{"formula": "Mg3Pd", "sg": "P63cm, No. 185", "xc": "r²SCAN", "ωp [eV]": 5.4, "⟨v_F²⟩^(1/2) [×10⁶ m/s]": 0.72, "N(EF) for both spins [per eV per atom]": 0.42, "electron-phonon coupling strength": 0.35, "transport electron-phonon coupling constant": 0.34, "phonon energy ħω where cumulative λtr(ω) reaches λtr/2 [meV]": 12}